crystal	symmetry	method	volume [Å³/atom]
cubic Mg₂AuAg	Fm-3m, #225	DFT-LDA	16.7